Computed values

Be2GeSiP4 (I-4, No. 82) was studied in r²SCAN (remark: signs depend on the cell's orientation), where its piezoelectric stress coefficient e14 equals -0.16 C/m2, its piezoelectric stress coefficient e15 equals 0.00 C/m2, its piezoelectric stress coefficient e31 equals -0.02 C/m2 and its piezoelectric stress coefficient e36 equals -0.13 C/m2.

BiSe2 (C2/m, No. 12) (at T = 600 K) was studied in r²SCAN+rVV10, where its 50% quantile of the κ_L-weighted phonon frequency distribution for a 100 nm grain size equals 32 1/cm and its 90% quantile of the κ_L-weighted phonon frequency distribution for a 100 nm grain size equals 95 1/cm.

Within r²SCAN, CuZrF6 (C2/m, No. 12) (remark: has imaginary modes; without LO-TO splitting) is found to have a highest optical phonon frequency at Γ of 661 1/cm.

Within r²SCAN, TiSn3O8 (Immm, No. 71) is found to have a VBM shift per unit temperature at 300 K excluding lattice expansion of 0.23 meV/K, a zero-point renormalization of the valence band maximum at fixed lattice parameters of 220 meV and a fixed-lattice ΔE_VBM(300 K) of 253 meV.

Within r²SCAN + spin-orbit coupling, AgCuIn2Te2Se2 (C2, No. 5) (remark: The undoped crystal's own electrons and holes change the coefficient by 10 μV/K or more up to 10¹⁸ per cm³ at 300 K, up to 10¹⁹ at 600 K and up to 10²⁰ at 900 K, and the second set's often at heavier doping and lower temperature too. Those values, of which some even have their sign reversed, hang on the gap, and on giving electrons and holes the same relaxation time. r2SCAN usually makes a gap too narrow. HSE06 gives these bands a gap of 0.65 eV) is found to have an intrinsic S at T = 300 K along the principal axis with the smallest σ of -230 μV/K, an intrinsic S at T = 600 K along the principal axis with the smallest σ of -134 μV/K and an intrinsic S at T = 900 K along the principal axis with the smallest σ of -105 μV/K.

Within r²SCAN, HfVGe (P4/nmm, No. 129) is found to have an average Hf vibrational frequency ω_av of 129 1/cm, an average V vibrational frequency ω_av of 241 1/cm and an average Ge vibrational frequency ω_av of 211 1/cm.

SrZrV2O8 (P-3m1, No. 164) was studied in r²SCAN (remark: has imaginary modes), where its minimum phonon frequency (negative if imaginary) equals -68 1/cm, its upper limit of the phonon spectrum equals 1010 1/cm and its highest longitudinal-optic mode frequency at the Brillouin zone centre equals 1010 1/cm.

Ni6O7 (P-1, No. 2) (at T = 300 K) was studied in r²SCAN+U, where its percentage ratio of third-order to harmonic forces under classical thermal sampling equals 16, its four-phonon percentage of the total scattering rate of heat-carrying phonons equals 3 and its Wigner coherence term as a percentage of total κ_L equals 7.

Within r²SCAN, SiO2 (C222_1, No. 20) (remark: signs depend on the cell's orientation) is found to have a piezoelectric stress coefficient e14 of -0.01 C/m2, a piezoelectric stress coefficient e25 of -0.13 C/m2 and a piezoelectric stress coefficient e36 of 0.02 C/m2.

Bi2MnSe4 (C2/m, No. 12) was studied in r²SCAN+rVV10, where its average Bi vibrational frequency ω_av equals 74 1/cm, its average Mn vibrational frequency ω_av equals 127 1/cm and its average Se vibrational frequency ω_av equals 127 1/cm.

Within r²SCAN, Sc3AgGa5 (P-62m, No. 189) is found to have a ħω_p of 3.1 eV, an rms Fermi velocity of 0.34 ×10⁶ m/s, a sum of the spin-up and spin-down DOS at the Fermi energy of 0.57 per eV per atom, an electron–phonon coupling constant λ of 0.83, a λ_tr of 0.74 and an energy below which phonons contribute 50% of the transport coupling constant λ_tr of 15 meV.

Mg2MoO4 (P4_122, No. 91) was studied in r²SCAN+U and HSE06, where its high-frequency dielectric constant equals 3.83, its lattice contribution to the permittivity ε_latt equals 6.30, its refractive index (RI) equals 1.96, its optical birefringence equals 0.018, its sub-gap reflectivity R equals 0.105 and its high-frequency polarizability α_∞ equals 9.14 Å³ per formula unit.

alpha-AgVO3 (C2/c, No. 15) was studied in r²SCAN, where its specific heat at constant volume at 298 K equals 0.466 J g⁻¹ K⁻¹.

Cu2WO4 (P-1, No. 2) was studied in r²SCAN, where its spontaneous polarization equals 0.0 μC/cm².

Within GGA-PBEsol, PuIr2 (Fd-3m, No. 227) is found to have a current-weighted carrier mean free path ℓ (300 K) of 1.1 nm and an absolute value of the transport spin polarization of 0.0 %.

Ba2YAg5S6 (C2/m) was studied in r²SCAN (remark: without LO-TO splitting), where its highest optical phonon frequency at Γ equals 325 1/cm.

Within r²SCAN and PBEsol+U, Ca6Co(CN2)2N3 (P2_12_12, No. 18) (remark: signs depend on the cell's orientation) is found to have a piezoelectric stress coefficient e14 of -0.60 C/m2, a piezoelectric stress coefficient e25 of -0.08 C/m2 and a piezoelectric stress coefficient e36 of -0.19 C/m2.

Holes in Ba3Sc2TeO9 (P63mc) was studied in HSE06 + spin-orbit coupling, where its Seebeck coefficient at 900 K and a carrier concentration of 1e+18 cm⁻³ equals 825 μV/K, its Seebeck coefficient at 900 K and a carrier concentration of 1e+19 cm⁻³ equals 627 μV/K, its Seebeck coefficient at 900 K and a carrier concentration of 1e+20 cm⁻³ equals 430 μV/K and its Seebeck coefficient at 900 K and a carrier concentration of 1e+21 cm⁻³ equals 240 μV/K.

Sc3Hf5N8 (R-3m, No. 166) was studied in r²SCAN, where its per cent change in a-axis length for a unit-cell volume change of 1 per cent equals 0.34 and its axial strain ε_c (%) at a volume strain of 1% equals 0.33.

Within r²SCAN, NaLa(CO3)2 (Pmc21) is found to have a switching energy barrier ΔE (upper limit) of 88.1 meV per atom, an upper bound on the polar well depth of 70.0 meV per atom, an intrinsic coercive field E_c (upper bound) of 61.3 MV/cm and an energy of the nonpolar reference structure relative to the polar phase of 88.1 meV per atom.

Within PBEsol+U, ScTiIrO6 (P-31c) (remark: without LO-TO splitting) is found to have a highest optical phonon frequency at Γ of 727 1/cm.

Hole-type charge carriers in Sn3S4 (R-3m, No. 166) was studied in r²SCAN + spin-orbit coupling (remark: The undoped crystal's own electrons and holes change the coefficient by 10 μV/K or more up to 10²¹ per cm³ at 300 K, up to 10²¹ at 600 K and up to 10²¹ at 900 K, and the second set's often at heavier doping and lower temperature too. Those values hang on the overlap, and on giving electrons and holes the same relaxation time. r2SCAN can close a real gap. HSE06 gives these bands no gap), where its Seebeck coefficient at 300 K and a carrier concentration of 1e+18 cm⁻³ equals 13 μV/K, its Seebeck coefficient at 300 K and a carrier concentration of 1e+19 cm⁻³ equals 13 μV/K, its Seebeck coefficient at 300 K and a carrier concentration of 1e+20 cm⁻³ equals 14 μV/K and its Seebeck coefficient at 300 K and a carrier concentration of 1e+21 cm⁻³ equals 10 μV/K.

ZrNF (P21/c) (at 300 K) was studied in r²SCAN, where its 50% quantile of the κ_L-weighted phonon frequency distribution for a 100 nm grain size equals 125 1/cm and its 90% quantile of the κ_L-weighted phonon frequency distribution for a 100 nm grain size equals 531 1/cm.

Within r²SCAN+rVV10 and r²SCAN, YBiSe3 (P2_1/m, No. 11) is found to have a ⟨ħω_LO⟩ of 21 meV.

Within r²SCAN, HfRh3B (Pm-3m, No. 221) (remark: without LO-TO splitting) is found to have a highest optical phonon frequency at Γ of 563 1/cm.

CB electrons in BaAsF (Cmcm, No. 63) was studied in r²SCAN + spin-orbit coupling (remark: The undoped crystal's own electrons and holes change the coefficient by 10 μV/K or more up to 10²¹ per cm³ at 300 K, up to 10²¹ at 600 K and up to 10²¹ at 900 K, and the second set's often at heavier doping and lower temperature too. Those values, of which some even have their sign reversed, hang on the overlap, and on giving electrons and holes the same relaxation time. r2SCAN can close a real gap. HSE06 gives these bands no gap), where its Seebeck coefficient at 900 K and a carrier concentration of 1e+18 cm⁻³ equals 1 μV/K, its Seebeck coefficient at 900 K and a carrier concentration of 1e+19 cm⁻³ equals 1 μV/K, its Seebeck coefficient at 900 K and a carrier concentration of 1e+20 cm⁻³ equals 1 μV/K and its Seebeck coefficient at 900 K and a carrier concentration of 1e+21 cm⁻³ equals 2 μV/K.

Within r²SCAN+rVV10, Ba3P4 (Fdd2, No. 43) (at T = 300 K) is found to have a 50% quantile of the κ_L-weighted phonon frequency distribution for a 100 nm grain size of 38 1/cm and a 90% quantile of the κ_L-weighted phonon frequency distribution for a 100 nm grain size of 91 1/cm.

Electrons in Mg4B6O13 (I-43m) was studied in r²SCAN + spin-orbit coupling, where its maximum power factor per unit relaxation time (PF/τ) at 300 K equals 3.2 ×10¹⁰ W/(m K² s), its maximum power factor per unit relaxation time (PF/τ) at 600 K equals 8.6 ×10¹⁰ W/(m K² s) and its maximum power factor per unit relaxation time (PF/τ) at 900 K equals 15 ×10¹⁰ W/(m K² s).

CB electrons in PbSeO3 (P2_1/m, No. 11) was studied in r²SCAN + spin-orbit coupling, where its Seebeck coefficient at 600 K and a carrier concentration of 1e+18 cm⁻³ equals -554 μV/K, its Seebeck coefficient at 600 K and a carrier concentration of 1e+19 cm⁻³ equals -357 μV/K, its Seebeck coefficient at 600 K and a carrier concentration of 1e+20 cm⁻³ equals -175 μV/K and its Seebeck coefficient at 600 K and a carrier concentration of 1e+21 cm⁻³ equals -79 μV/K.

HfZrTiPd4As4 (Pm) was studied in r²SCAN + spin-orbit coupling (remark: The undoped crystal's own electrons and holes change the coefficient by 10 μV/K or more up to 10²⁰ per cm³ at 300 K, up to 10²¹ at 600 K and up to 10²¹ at 900 K, and the second set's often at heavier doping and lower temperature too. Those values hang on the overlap, and on giving electrons and holes the same relaxation time. r2SCAN can close a real gap. HSE06 gives these bands no gap), where its undoped electrical conductivity normalised by relaxation time τ (third principal axis, 300 K) equals 6.3 ×10¹⁸ per Ω m s, its undoped electrical conductivity normalised by relaxation time τ (third principal axis, 600 K) equals 8.4 ×10¹⁸ per Ω m s and its undoped electrical conductivity normalised by relaxation time τ (third principal axis, 900 K) equals 10 ×10¹⁸ per Ω m s.

MgVF5 (C2/c) was studied in r²SCAN+U (remark: has imaginary modes), where its minimum phonon frequency (negative if imaginary) equals -73 1/cm, its upper limit of the phonon spectrum equals 741 1/cm and its highest longitudinal-optic mode frequency at the Brillouin zone centre equals 741 1/cm.

rhombohedral LiNbO3 (R3c, No. 161) (at T = 300 K) was studied in r²SCAN, where its percentage ratio of third-order to harmonic forces under classical thermal sampling equals 16, its four-phonon percentage of the total scattering rate of heat-carrying phonons equals 7 and its Wigner coherence term as a percentage of total κ_L equals 10.